Within AM05, Ag3AuSn4Sb4 in P-43m, no. 215 is found to have an average volume per atom of 25.5 Å3/atom. Within HISS, the Ti4MnSe8 (001) surface in F-43m, no. 216 (5.2 Å thick layer) is found to have a maximum local spin moment of 4.494 Bohr magnetons. In3AlP2As2 in Fmm2, no. 42 was studied in PBEsol, where its average volume per atom equals 25.3 Å3/atom. Within GLLB-SC, Ga4Si2SeS in I-4, no. 82 is found to have an average electron effective mass of 0.29 m0. A sheet of TiSnSe4 in P2/c (1 layer) was studied in r²SCAN+D3(BJ), where its valence band maximum below the vacuum level equals 6.09 eV. Ba3SrCa4Bi4S2 in Amm2 was studied in r2SCAN, where its formation energy from the elements equals -1.54 eV/atom. Within N12-SX, the ordered Sr0.8Ca0.2O (001) surface in I4/m, no. 87 (10.1 Å thick layer) is found to have a valence band maximum below the vacuum level of 4.26 eV. Within r2SCAN, Au8CuSn2 in C2/m, no. 12 is found to have a unit cell dimension a of 14.62 Å, a b of 4.350 Å, a lattice parameter c of 6.483 Å, a volumetric mass density of 15.12 g/cm3, an average nearest-neighbor distance of 2.742 Å and a ∠(a, c) of the conventional cell of 90.55 °. Within PET-OMat-S (machine-learned potential), RuNi2Al3 in P4/mmm is found to have an elastic stiffness constant C44 of 106.0 GPa, a Poisson's ratio (Voigt–Reuss–Hill average) of 0.271, a longitudinal sound velocity vl (polycrystalline) of 6.604 km s⁻¹, a speed of sound (shear waves, polycrystal) of 3.701 km s⁻¹ and a θD from the mean sound velocity of 527.1 K. Within BLYP, a slab model of the (010) surface of CuInS2 (~8 Å thick, indexed on the ordered crystal's axes, outermost S replaced by Te) is found to have a valence band maximum below the vacuum level of 4.91 eV. Ti2CrRh in P4/mmm was studied in HSE06, where its theoretical electronic band gap equals 0.00 eV. A neutral Yb vacancy in YbHg in Pm-3m (32-atom cell, Yb-rich) was studied in r²SCAN+D4 (remark: doubtful: it includes the strain energy of another functional's geometry), where its formation energy equals 2.25 eV. Within PET-OMat-S (machine-learned potential), Ba2SeH2 in P-3m1, no. 164 is found to have a formation energy from the elements of -1.11 eV/atom. the CaZn2Sn2 (100) surface in I4/mmm, no. 139 (9.0 Å thick layer) was studied in PBEsol, where its E_surf equals 0.58 J m-2. Ge_Ti^{0} (site 3 of 3) in Ti3GeO8 in P2, no. 3 (24-atom supercell) was studied in HSEsol, where its theoretical maximum gap around the Fermi energy equals 3.751 eV and its theoretical highest occupied to lowest unoccupied eigenvalue gap equals 3.751 eV. Within HISS, Nb4GaSb2 in I4/mcm is found to have an average DOS within approximately ±0.4 eV of the Fermi level of 0.288 states/eV per atom. Within TASK, the Ac2S2Te (11-20) surface in P-3m1, no. 164 (4.8 Å thick layer) is found to have a valence band maximum below the vacuum level of 4.74 eV. Within PBEsol, the Zr2RuZn (110) surface in P4/mmm, no. 123 (6.9 Å thick layer) is found to have an average DOS within approximately ±0.2 eV of the Fermi level of 0.742 states/eV per atom. Within r2SCAN, Bi_Sb in Ni2AuInSb in P3m1, no. 156 (1 out of 6) is found to have a unit cell dimension a of 4.272 Å, a lattice parameter c of 5.423 Å, an average distance from the dopant site to its 6 nearest neighbors of 2.627 Å and an atomic volume change ΔΩ/Ω0 of 0.910 %. Within HSE06, Te substituting for Se (next to 1 Nb and 2 Se) in a sheet of NbSe5 (1 in 30) is found to have an average DOS within approximately ±0.4 eV of the Fermi level of 0.147 states/eV per atom. Within PBEsol, a neutral C interstitial in Ba6AgN in R-3 (32-atom cell, from the pure elements) is found to have a formation energy of -0.04 eV. Within LDA, Ga_i^{0} in In2Ga2STe5 in Cm, no. 8 (30-atom host supercell, chemical potentials taken from the elemental phases) (remark: doubtful: it includes the strain energy of another functional's geometry) is found to have a formation energy of 0.50 eV. Within HSE06, Na_Ca in Ca2PtZn3Ga4 in P-4m2, no. 115 (1 out of 8) is found to have an average DOS within approximately ±0.4 eV of the Fermi level of 0.330 states/eV per atom. Within HSE06, V_Al^{0} (site 4 of 5) in ordered In0.125Al0.875N in Cm, no. 8 (32-atom supercell) is found to have a theoretical maximum gap around the Fermi energy of 1.199 eV, a theoretical highest occupied to lowest unoccupied eigenvalue gap of 1.052 eV, a total spin magnetic moment of the cell of 3 Bohr magnetons and a maximum local spin moment of 0.638 Bohr magnetons.